Compound; Functional; Formation energy [eV/atom]; measured
delta-molybdenum monocarbide; PBE; 0.09; MoC (simple hexagonal, P-6m2): formation enthalpy -8.4 kJ/mol (298 K)